Simulation summary

At the PBEsol level, InAuAl2P4 in No. 25 (-2.4% axial strain in the [010] direction) shows a density of electronic states g(E) within roughly 0.2 eV on either side of the Fermi level of 0.305 states/eV per atom, an E_strain of 1.978 meV/atom and an axial stress under uniaxial loading (tensile positive) of -1.508 GPa.
According to PBE+D3(BJ), AgAu3S2 in No. 12 (remark: doubtful: it includes the strain energy of another functional's geometry) has a formation enthalpy of 0.15 eV per atom.